Simulation summary

Ga$_{3}$La$_{3}$Si [Imm2, orthorhombic]
functional: r2SCAN
elastic stiffness constant C$_{44}$: 37.4 GPa
elastic stiffness constant C$_{55}$: 37.3 GPa
elastic stiffness constant C$_{66}$: 50.6 GPa

O$_{8}$Sn$_{3}$Zn$_{2}$ [P6$_{3}$mc, hexagonal]
functional: r2SCAN
avg. Bader vol. (Zn): 10.1 Å^3
avg. Bader vol. (Sn): 10.1 Å^3
avg. Bader vol. (O): 13.4 Å^3